According to MACE-MPA-0 (machine-learned potential), Sc<sub>2</sub>Te<sub>3</sub> (Fddd) has a formation energy of -1.26 eV/atom.

According to MACE-MPA-0 (machine-learned potential), Y2FeNiGe4 (Amm2) has a formation energy of -0.60 eV/atom.

At the r²SCAN+rVV10 level, Sn<sub>4</sub>Sb<sub>3</sub>AsS<sub>2</sub>Te<sub>8</sub> (Cm) (remark: doubtful: it includes the strain energy of another functional's geometry) shows a formation energy of -0.21 eV/atom.

At the DFT (LDA) level, ordered Ba<sub>0.5</sub>Sr<sub>0.5</sub>AgSbSe<sub>3</sub> (Pm) shows a formation energy of -0.84 eV/atom.

At the r²SCAN+D3(BJ) level, HgIrCl6 (C2) shows a formation energy of -0.69 eV/atom.

According to DFT-r2SCAN, InGa3Al4Sb8 (C2) has a formation energy of -0.24 eV/atom.

According to r²SCAN+SOC, BaIrAl<sub>4</sub> (Pmma) (remark: doubtful: it includes the strain energy of another functional's geometry) has a formation energy of -0.60 eV/atom.

According to DFT-PBEsol, Cu<sub>7</sub>Al<sub>6</sub> (R-3m) has a formation energy of -0.16 eV/atom.

At the DFT-PBEsol level, Ni<sub>2</sub>VP<sub>3</sub> (Pmc2<sub>1</sub>) shows a formation energy of -0.67 eV/atom.

At the DFT-PBEsol level, Sb<sub>4</sub>In<sub>2</sub>Se<sub>3</sub>S<sub>5</sub>Cl<sub>2</sub> (P1) shows a formation energy of -0.47 eV/atom.

At the rVV10 level, a two-dimensional crystal of Hf<sub>2</sub>TaS<sub>4</sub>Se<sub>2</sub> (C2/m) (layer number N = 1) shows a formation energy of -1.24 eV/atom.

At the DFT-r2SCAN level, ordered K<sub>2</sub>AgAuSe<sub>0.5</sub>S<sub>1.5</sub> (Imm2) shows a formation energy of -0.79 eV/atom.